Computed values

SevenNet-0 (machine-learned potential) run on triclinic ZnGaAlSO3 in P1 finished: Voigt–Reuss–Hill shear modulus = 33.36 GPa, Young's modulus (Voigt–Reuss–Hill average) = 87.53 GPa, maximum phonon frequency at Γ (simulation cell) = 698.7 cm⁻¹, formation energy referenced to the I-4 phases of ZnGaAlS4 and ZnGaAlO4 = 51.56 meV/atom, VRH Poisson's ratio = 0.312, v_L (polycrystal) = 5.609 km/s
DD-r2SCANH run on tetragonal Al3As2Sb in I-4m2, (001)-plane biaxial strain: -4.5% finished: computed E_gap = 1.44 eV
DFT-PBEsol run on trigonal Ba3HfSn2O9 in P-3m1 finished: Voigt–Reuss–Hill shear modulus = 98.09 GPa, Young's modulus (Voigt–Reuss–Hill average) = 243.9 GPa, elastic stiffness constant C11 = 287.2 GPa, elastic stiffness constant C12 = 92.04 GPa, elastic stiffness constant C13 = 95.71 GPa
DFT (LDA) run on trigonal HfNb2Se6 in P-31m finished: formation enthalpy = -1.03 eV per atom